Calculated properties

Cu3Au-type TaIr3, 2 GPa by PBEsol => density of states within about 0.2 eV of the Fermi level 0.358 states/eV per atom, mean Fermi velocity 6.172 10⁵ m/s
BaCaPdGa in R3m by HSE06 => density of states within about 0.2 eV of the Fermi level 0.827 states/eV per atom
AuInAg2 in P4mm by HISS+SOC => density of states within about 0.2 eV of the Fermi level 0.275 states/eV per atom
MgCo2P2 in I4/mmm by WC => density of states within about 0.2 eV of the Fermi level 0.497 states/eV per atom
CuAuSn in F-43m by LDA => density of states within about 0.2 eV of the Fermi level 0.327 states/eV per atom, mean Fermi velocity 12.38 10⁵ m/s, shear modulus (Hill average) 20.87 GPa, Young's modulus (Hill average) 59.14 GPa, elastic constant C11 144.1 GPa, elastic constant C12 105.9 GPa
Mg4PtCu in I422 by PBEsol (remark: doubtful) => density of states within about 0.2 eV of the Fermi level 0.432 states/eV per atom
HfZr3O in Pm-3m by r2SCAN => density of states within about 0.2 eV of the Fermi level 0.703 states/eV per atom, shear modulus (Hill average) 75.95 GPa, Young's modulus (Hill average) 192.3 GPa, elastic constant C11 213.7 GPa, elastic constant C12 98.53 GPa, elastic constant C44 91.39 GPa
HfTiNb8 in Cmmm, +4.5% biaxial strain in the (010) plane, other dimensions held by HSE03 => density of states within about 0.2 eV of the Fermi level 1.308 states/eV per atom, energy relative to the unstrained cell 68.13 meV/atom, mean in-plane stress, positive in tension 12.22 GPa
AuIn2 in Fm-3m, -0.8% uniaxial strain along [111] by HSE06 => density of states within about 0.2 eV of the Fermi level 0.305 states/eV per atom, mean Fermi velocity 13.80 10⁵ m/s, energy relative to the unstrained cell 0.256 meV/atom, uniaxial stress, positive in tension -0.530 GPa
PtCo2Pd in P4mm, on the lattice of FeCo2Pd by AM05+SOC => density of states within about 0.2 eV of the Fermi level 0.981 states/eV per atom, largest spin moment on one atom 1.735 μB, largest orbital moment on one atom, in size 0.062 μB
SrRh3Sn2 in P6mm, on the lattice of CaRh3Sn2 by SOGGA => density of states within about 0.2 eV of the Fermi level 0.551 states/eV per atom
FrRhF6 in R-3 by rev-vdW-DF2 => density of states within about 0.2 eV of the Fermi level 0.926 states/eV per atom, spin polarisation near the Fermi level -99.99 %, largest spin moment on one atom 1.168 μB
V5Au in Cmmm by r2SCAN+SOC => density of states within about 0.2 eV of the Fermi level 0.879 states/eV per atom
ScCu3 in P63/mmc by r2SCAN => density of states within about 0.2 eV of the Fermi level 0.521 states/eV per atom
MgZr2Rh in P4mm, uniaxial strain ε = +1.5% along [110] by r2SCAN => density of states within about 0.2 eV of the Fermi level 0.464 states/eV per atom, mean Fermi velocity 4.222 10⁵ m/s, energy relative to the unstrained cell 1.665 meV/atom, uniaxial stress, positive in tension 1.872 GPa
SrPt2Hg3 in P6/mmm by PBEsol => density of states within about 0.2 eV of the Fermi level 0.408 states/eV per atom